* yttrium zinc germanide (YZnGe) (P63/mmc, no. 194): r2SCAN resistivity at 300 K (a) 25 μΩ cm, resistivity at 300 K (c) 59 μΩ cm
* Ta-Nb-Rh compound Ta4NbRh (Cmmm, no. 65): PBEsol+SOC plasma energy 4.9 eV, root mean square Fermi speed 0.54 ×10⁶ m/s, coupling weighted logarithmic mean phonon energy 17 meV, coupling weighted root mean square phonon energy 19 meV, lambda times mean square phonon energy 91 meV², phonon energy below which half of lambda lies 18 meV
* copper vanadium oxide (Cu3VO6) (Cmc21, no. 36): r2SCAN switching barrier upper bound 60.9 meV/atom, non-polar reference's energy above the crystal 60.9 meV/atom
* Co-In compound CoIn3 (P42/mnm, no. 136): r2SCAN highest phonon energy 30 meV
* Cd3ZnO4 (Cmmm): HSE06+SOC undoped Seebeck coefficient with scattering by density of states (600 K) -754 μV/K, undoped Seebeck coefficient with scattering by density of states (900 K) -492 μV/K
* RbSrCl3 (Pnma), holes: r2SCAN+SOC (remark: The holes are so heavy that they may hop rather than move in bands, which the calculation assumes) Seebeck coefficient at 300 K (doping 1e+18 per cm³) 734 μV/K, Seebeck coefficient at 300 K (doping 1e+19 per cm³) 536 μV/K, Seebeck coefficient at 300 K (doping 1e+20 per cm³) 342 μV/K, Seebeck coefficient at 300 K (doping 1e+21 per cm³) 168 μV/K
* AlCu2BSe4 (I-4, no. 82): r2SCAN mean static permittivity 9.5, mean polar phonon 43 meV, mean phonon 28 meV
* ordered Cd0.5Zn0.5Se (P3m1, no. 156): HSE06+SOC undoped carriers of each sign (900 K) 7.6e+14 per cm³